Benchmark for NiVO3 (P-1)

### Néel temperature
| source | value | notes |
|---|---|---|
| lab | 153 K | triclinic distorted corundum |
| DFT (r2SCAN) | 211 K | calculated |

### Curie-Weiss temperature
| source | value | notes |
|---|---|---|
| lab | -129.5 K | triclinic distorted ilmenite, dc susceptibility |
| DFT (r2SCAN) | -51 K | calculated |